First-principles data

* Ag₂MgSnSe₄ [I4̄2m, No. 121]: r2SCAN+rVV10 silver phonon band centre 74 1/cm, magnesium phonon band centre 236 1/cm, tin phonon band centre 140 1/cm, selenium phonon band centre 142 1/cm